N migration along the Σ9 (114)[1-10] symmetrical tilt grain boundary in fcc Rh by DFT (PBEsol) (remark: the same calculation in r2SCAN missed its lab check) -> ΔE for moving the solute from its most stable bulk Rh site to the segregation site (negative = downhill) -1.08 eV